Simulation summary

[r2SCAN meta-GGA] reduced-density amorphous InGaZnO4 (ρ = 4.75 g cm⁻³), Zn atom (bonded to 4 O; to 5 O without the defect; 2.53 Å from the defect) at an O vacancy (charge +2; the missing O was bonded to 1 In, 1 Ga and 1 Zn; nearest metals Ga at 2.1 Å, In at 2.5 Å, Zn at 2.5 Å, In at 3.3 Å and Ga at 3.4 Å) (remark: such values missed their lab check; a learned potential made the glass): ⁶⁷Zn quadrupole coupling constant (C_Q) = -16.1 MHz, EFG asymmetry parameter η = 0.31